1. VOsSn2Na4O12 (space group P-1, triclinic): r2SCAN meta-GGA density 5.67 g/cm³, energy above competing phases 123 meV/atom, cohesive energy 4.67 eV/atom